DFT results

compound & symmetry & method & n-type DOS effective mass [m_0] & conduction band effective density of states N$_{c}$ at room temperature [cm^-3] & energy separation between the two lowest conduction bands [eV] & effective mass (holes) [m_0] & density of states effective mass of holes [m_0] & N$_{v}$ at room temperature [cm^-3] \\
\hline
Sr4CeTh3P8 & R-3m & r2SCAN+rVV10 & 16 & 1.6e+21 & 0.00 & 0.73 & 1.2 & 3.4e+19 \\